Relaxed structures from a DFT study of these cases:
- the reaction Ga* + Htfac(g) → Ga(tfac)* + H* (on O) (tfac = trifluoroacetylacetonate) at a top Ga atom (originally bonded to 3 O) on bare β-Ga2O3(010)
- a top Ga atom (originally bonded to 3 O) carrying 1 tfac (the surface has 1 H on its O atoms; tfac = trifluoroacetylacetonate) on bare β-Ga2O3(010)

They can include metastable forms and reference structures, such as a clean host or a free molecule. Learned potentials proposed many of the starting structures, and made any amorphous part.

A slab (C5F3Ga48H5O74), relaxed in r2SCAN+rVV10 with the first 40 atoms held:
135
Lattice="11.595 0 0 -2.9132 11.8541 0 0 0 27.5" pbc="T T F"
O 1.456 0.069 6.014
O 7.253 0.069 6.014
O 1.499 3.641 6.036
O 7.296 3.641 6.036
O 4.134 3.983 6
O 9.931 3.983 6
O -1.263 7.878 6
O 4.535 7.878 6
O 1.372 8.219 6.035
O 7.17 8.219 6.035
O 1.416 11.791 6.014
O 7.213 11.791 6.014
Ga 1.415 1.8 6.404
Ga 7.213 1.8 6.404
Ga -0.049 4.481 6.366
Ga 5.748 4.481 6.366
Ga 2.92 7.38 6.366
Ga 8.718 7.38 6.366
Ga 1.456 10.06 6.404
Ga 7.253 10.06 6.404
Ga 4.34 0.983 7.488
Ga 10.137 0.983 7.488
Ga 3.006 4.064 7.471
Ga 8.803 4.064 7.471
Ga -0.135 7.796 7.471
Ga 5.663 7.796 7.471
Ga -1.469 10.877 7.488
Ga 4.329 10.877 7.488
O 0.099 5.854 7.574
O 5.896 5.854 7.574
O 2.772 6.006 7.574
O 8.57 6.006 7.574
O 0.068 2.008 7.723
O 5.866 2.008 7.723
O 2.818 2.07 7.684
O 8.616 2.07 7.684
O 0.053 9.79 7.684
O 5.85 9.79 7.684
O 2.803 9.852 7.722
O 8.6 9.852 7.722
O 4.196 4.084 9.042
O 10.001 4.06 9.037
O -1.347 7.789 9.037
O 4.458 7.791 9.025
O 4.289 0.023 9.119
O 10.098 0.019 9.128
O 1.56 3.866 9.129
O 7.365 3.874 9.136
O 1.288 7.986 9.107
O 7.118 7.996 9.13
O 4.352 11.843 9.108
O -1.412 11.85 9.098
Ga 0.015 4.908 9.183
Ga 5.817 4.925 9.197
Ga 2.844 6.946 9.179
Ga 8.637 6.919 9.201
Ga 1.538 9.973 9.183
Ga 1.307 1.896 9.264
Ga 7.136 1.893 9.261
Ga 7.334 9.975 9.28
Ga 3.017 4.029 10.527
Ga 8.841 3.978 10.533
Ga -0.163 7.804 10.49
Ga 5.64 7.883 10.493
O 0.084 9.793 10.626
O 5.863 9.79 10.593
Ga 4.339 10.824 10.631
Ga 4.315 1.033 10.658
Ga 10.091 0.958 10.706
O 5.926 1.886 10.746
O 8.586 2.048 10.653
O 2.774 2.074 10.66
O 0.068 5.93 10.684
O 2.856 5.944 10.684
O 8.671 5.89 10.702
O 5.887 5.988 10.681
O 2.726 9.956 10.695
Ga -1.439 10.915 10.66
O 0.129 1.805 10.788
O 8.548 10.064 10.795
O 4.286 4.02 12.005
O 7.267 3.849 12.143
O 1.51 3.898 12.098
O 10.083 3.948 12.06
O -1.295 7.899 12.054
O 1.502 8.006 12.102
O 4.491 7.959 12.079
O 7.384 8.019 12.15
Ga 1.406 9.96 12.06
O 1.648 0.013 12.23
O 1.395 11.844 12.236
O 4.335 11.82 12.226
Ga 0.005 4.981 12.306
Ga 5.809 5.011 12.283
Ga 8.803 6.832 12.314
Ga 2.992 6.891 12.285
Ga 1.315 1.932 12.355
Ga 6.919 1.921 12.408
O 7.029 11.844 12.387
Ga 7.801 9.901 12.548
Ga 2.979 4.16 13.344
Ga 0.065 7.759 13.348
Ga 5.895 7.764 13.314
Ga 8.721 4.102 13.365
Ga 5.257 11.061 13.558
Ga 4.193 1.126 13.732
Ga 10.171 1.375 13.662
O 8.602 2.301 13.734
O 2.833 2.375 13.69
O 6.192 9.537 13.745
O 0.341 9.589 13.66
O 8.743 5.82 13.804
O 2.938 5.883 13.779
O 0.063 6.037 13.777
O 5.87 6.047 13.761
Ga -1.059 10.824 13.767
O 5.805 1.844 13.87
O 0.22 1.895 13.877
O 8.943 10.061 13.973
O 2.9 0.125 14.875
O 3.864 10.734 14.869
O 9.253 0.094 14.952
H 2.348 0.898 15.09
C 4.174 10.495 16.074
C 6.432 11.463 16.148
F 2.693 8.677 16.242
H 8.442 11.023 16.325
H 10.985 0.851 16.684
C 5.377 10.754 16.725
C 3.026 9.825 16.843
F 1.955 10.625 16.846
C 7.724 11.68 16.834
H 5.49 10.414 17.741
H 7.685 11.437 17.892
F 3.347 9.552 18.115

A slab (C5F3Ga48H5O74), relaxed in r2SCAN+rVV10 with the first 40 atoms held:
135
Lattice="11.595 0 0 -2.9132 11.8541 0 0 0 27.5" pbc="T T F"
O 1.456 0.069 6.014
O 7.253 0.069 6.014
O 1.499 3.641 6.036
O 7.296 3.641 6.036
O 4.134 3.983 6
O 9.931 3.983 6
O -1.263 7.878 6
O 4.535 7.878 6
O 1.372 8.219 6.035
O 7.17 8.219 6.035
O 1.416 11.791 6.014
O 7.213 11.791 6.014
Ga 1.415 1.8 6.404
Ga 7.213 1.8 6.404
Ga -0.049 4.481 6.366
Ga 5.748 4.481 6.366
Ga 2.92 7.38 6.366
Ga 8.718 7.38 6.366
Ga 1.456 10.06 6.404
Ga 7.253 10.06 6.404
Ga 4.34 0.983 7.488
Ga 10.137 0.983 7.488
Ga 3.006 4.064 7.471
Ga 8.803 4.064 7.471
Ga -0.135 7.796 7.471
Ga 5.663 7.796 7.471
Ga -1.469 10.877 7.488
Ga 4.329 10.877 7.488
O 0.099 5.854 7.574
O 5.896 5.854 7.574
O 2.772 6.006 7.574
O 8.57 6.006 7.574
O 0.068 2.008 7.723
O 5.866 2.008 7.723
O 2.818 2.07 7.684
O 8.616 2.07 7.684
O 0.053 9.79 7.684
O 5.85 9.79 7.684
O 2.803 9.852 7.722
O 8.6 9.852 7.722
O 4.197 4.094 9.044
O 9.986 4.1 9.048
O -1.329 7.772 9.041
O 4.444 7.78 9.033
O 4.314 0.012 9.107
O 10.1 0.006 9.107
O 1.56 3.884 9.118
O 7.36 3.886 9.132
O 1.304 7.978 9.118
O 7.101 7.978 9.143
O -1.412 11.849 9.104
O 4.378 11.833 9.121
Ga 7.122 1.885 9.234
Ga 0.018 4.929 9.189
Ga 5.813 4.937 9.192
Ga 2.832 6.92 9.194
Ga 8.648 6.935 9.198
Ga 1.324 1.896 9.258
Ga 1.581 9.963 9.264
Ga 7.348 9.956 9.254
Ga 3.005 4 10.518
Ga 8.815 4.037 10.521
Ga -0.151 7.846 10.515
Ga 5.587 7.877 10.506
Ga 4.303 1.031 10.632
Ga 10.105 1.004 10.634
O 2.766 2.072 10.617
O 8.573 2.08 10.647
O 5.918 9.757 10.628
Ga -1.341 10.877 10.647
O 0.113 1.877 10.743
O 5.905 1.927 10.714
O 0.062 5.946 10.694
O 2.859 5.919 10.714
O 5.852 5.979 10.702
O 8.575 5.951 10.734
O 0.143 9.771 10.653
O 8.646 9.957 10.695
Ga 4.395 10.815 10.665
O 2.787 9.943 10.753
O 4.244 3.913 12.024
O 10.026 3.992 12.039
O -1.372 7.883 12.04
O 7.25 3.845 12.133
O 1.451 3.852 12.132
O 4.496 7.893 12.132
O 7.424 0.055 12.153
Ga 7.076 1.928 12.234
Ga 5.744 4.926 12.242
O 1.453 7.99 12.151
O -1.36 11.849 12.237
O 7.13 11.81 12.206
O 1.309 11.853 12.168
Ga -0.027 4.977 12.298
Ga 2.929 6.881 12.32
Ga 1.168 1.9 12.394
Ga 8.708 6.893 12.35
O 7.282 8.168 12.448
Ga 1.672 9.936 12.364
Ga 7.826 10.033 12.36
Ga 2.915 4.102 13.349
Ga 8.713 4.111 13.367
Ga 5.78 7.557 13.413
Ga -0.029 7.725 13.353
Ga 9.972 1.18 13.593
Ga 4.076 1.045 13.704
O 2.774 2.309 13.708
O 8.525 2.287 13.683
O 0.102 9.503 13.718
O -0.016 1.854 13.823
O 2.937 5.826 13.786
O 5.851 5.833 13.788
O 8.671 5.834 13.821
O 0.01 6.003 13.783
Ga -1.21 10.803 13.776
Ga 3.833 11.508 13.807
O 5.899 1.36 13.884
O 2.785 10.099 13.87
O 8.707 10.167 13.966
O 5.648 8.913 14.712
O 5.58 11.62 14.762
O 0.135 11.759 14.864
H 0.682 10.977 15.057
H 8.07 7.893 15.694
C 6.294 8.969 15.798
H 6.67 6.871 15.957
C 5.903 11.374 16.003
C 7.121 7.825 16.242
F 9.866 1.597 16.297
C 6.247 10.178 16.553
C 8.928 0.792 16.841
F 7.767 1.452 16.837
H 7.339 7.858 17.307
H 6.615 10.169 17.568
F 9.275 0.563 18.11

A slab (C5F3Ga48H5O74), relaxed in r2SCAN+rVV10 with the first 40 atoms held:
135
Lattice="11.595 0 0 -2.9132 11.8541 0 0 0 27.5" pbc="T T F"
O 1.456 0.069 6.014
O 7.253 0.069 6.014
O 1.499 3.641 6.036
O 7.296 3.641 6.036
O 4.134 3.983 6
O 9.931 3.983 6
O -1.263 7.878 6
O 4.535 7.878 6
O 1.372 8.219 6.035
O 7.17 8.219 6.035
O 1.416 11.791 6.014
O 7.213 11.791 6.014
Ga 1.415 1.8 6.404
Ga 7.213 1.8 6.404
Ga -0.049 4.481 6.366
Ga 5.748 4.481 6.366
Ga 2.92 7.38 6.366
Ga 8.718 7.38 6.366
Ga 1.456 10.06 6.404
Ga 7.253 10.06 6.404
Ga 4.34 0.983 7.488
Ga 10.137 0.983 7.488
Ga 3.006 4.064 7.471
Ga 8.803 4.064 7.471
Ga -0.135 7.796 7.471
Ga 5.663 7.796 7.471
Ga -1.469 10.877 7.488
Ga 4.329 10.877 7.488
O 0.099 5.854 7.574
O 5.896 5.854 7.574
O 2.772 6.006 7.574
O 8.57 6.006 7.574
O 0.068 2.008 7.723
O 5.866 2.008 7.723
O 2.818 2.07 7.684
O 8.616 2.07 7.684
O 0.053 9.79 7.684
O 5.85 9.79 7.684
O 2.803 9.852 7.722
O 8.6 9.852 7.722
O 4.199 4.094 9.042
O 9.988 4.101 9.047
O -1.329 7.775 9.041
O 4.443 7.777 9.028
O 4.315 0.012 9.108
O 10.099 0.009 9.113
O 1.561 3.883 9.12
O 7.365 3.887 9.13
O 1.302 7.978 9.118
O 7.103 7.978 9.142
O -1.411 11.849 9.104
O 4.376 11.836 9.115
Ga 7.124 1.887 9.23
Ga 0.02 4.929 9.19
Ga 5.816 4.935 9.19
Ga 2.83 6.919 9.193
Ga 8.65 6.934 9.199
Ga 1.324 1.895 9.261
Ga 1.577 9.962 9.262
Ga 7.351 9.958 9.258
Ga 3.01 3.997 10.517
Ga 8.819 4.043 10.522
Ga -0.153 7.847 10.517
Ga 5.588 7.873 10.497
Ga 4.309 1.032 10.633
Ga 10.105 0.999 10.65
O 2.772 2.074 10.615
O 8.574 2.082 10.648
O 5.914 9.752 10.618
Ga 4.393 10.804 10.646
O 0.115 1.873 10.749
O 5.906 1.937 10.711
O 0.061 5.947 10.694
O 2.854 5.915 10.711
O 5.857 5.975 10.7
O 8.578 5.954 10.737
O 0.142 9.774 10.657
O 2.784 9.937 10.749
O 8.645 9.965 10.705
Ga -1.342 10.884 10.652
O 4.244 3.923 12.029
O 10.034 3.989 12.035
O -1.376 7.885 12.043
O 7.423 0.058 12.122
O 7.258 3.846 12.135
O 1.451 3.854 12.142
O 4.496 7.881 12.113
O 1.447 7.984 12.147
O 1.576 0.01 12.238
O 4.243 -0.001 12.174
Ga 7.099 1.934 12.216
Ga 5.753 4.926 12.244
O 7.124 11.804 12.22
Ga -0.028 4.982 12.299
Ga 2.928 6.881 12.311
Ga 1.156 1.904 12.405
Ga 8.706 6.892 12.361
Ga 1.663 9.928 12.359
Ga 7.835 10.033 12.379
O 7.284 8.172 12.459
Ga 2.916 4.112 13.352
Ga 8.726 4.1 13.371
Ga 5.783 7.557 13.405
Ga -0.037 7.729 13.355
Ga 9.974 1.144 13.637
Ga 4.08 1.059 13.702
O 2.78 2.322 13.722
O 8.537 2.278 13.685
O 0.113 9.511 13.712
O -0.02 1.848 13.837
O 2.938 5.841 13.795
O 5.842 5.836 13.792
O 8.675 5.822 13.818
O 0.019 6.008 13.785
Ga -1.198 10.818 13.78
Ga 3.815 11.505 13.754
O 5.907 1.355 13.883
O 2.806 10.07 13.86
O 8.722 10.2 13.969
O 5.573 8.951 14.636
O 5.571 11.638 14.747
O 0.15 11.768 14.866
H 0.696 10.985 15.06
C 5.174 8.943 15.835
H 3.801 7.354 15.857
C 5.601 11.349 16.015
H 5.421 6.891 16.303
F 10.01 1.261 16.354
C 4.676 7.683 16.434
C 5.279 10.15 16.587
C 8.912 0.684 16.885
F 7.939 1.599 16.908
H 4.412 7.789 17.482
H 5.192 10.095 17.662
F 9.194 0.339 18.143
